NbRu3 in P4/mmm, Co substituting for Ru (site 2 of 2), under -1.6% of biaxial strain in the (001) plane, 1 in 24; PBEsol; density of states within about 0.4 eV of the Fermi energy 1.065 states/eV per atom
Mo3CrN4 in P-3m1, vanadium replacing chromium, on 1 of 4 sublattice sites; PBE (remark: doubtful); substitutional energy -1.32 eV
ordered Sn0.5Ge0.5Se2 in C2/m; PET-OMat-S (machine-learned potential) (remark: doubtful: it includes the strain energy of another functional's geometry); E_form -0.20 eV/atom
MnNiCl2Br2 in C2/m, sheet, layer number N = 1; LDA; maximum local spin moment 4.477 μ_B
ordered Ge0.5Si0.5O2 in I4_1md, antimony replacing germanium (SbGe), on 1 of 6 sublattice sites; PBE (remark: doubtful: it includes the strain energy of another functional's geometry); substitutional energy 3.52 eV
Cd5HgS6 in Pm; SCAN; average volume per atom 25.3 Å^3/atom
palladium diantimonide (PdSb2) in Pa-3, (111) slab, 11.2 Å thick film; PBEsol; density of states within about 0.4 eV of the Fermi energy 0.446 states/eV per atom
hexagonal rhenium diboride (10-10), 10.0 Å thick film; PBEsol; computed E_gap 0.00 eV